Computed values

Compound	Case	Method	Remark	Valence band maximum below the vacuum level [eV]
PtO₂ (platinic oxide)	two-dimensional crystal	DFT (PBEsol)	-	6.89
Ga₆Te₃Se₂S	two-dimensional crystal, +6% uniaxial strain along a shortest lattice vector, other dimensions held	DFT (r2SCAN)	doubtful	5.92
In₃SbSe₆	two-dimensional crystal, on the lattice of Bi3SbSe6	DFT (PBE)	-	5.88
VOBr (vanadium(III) oxide bromide)	two-dimensional crystal	DFT (r2SCAN)	-	5.56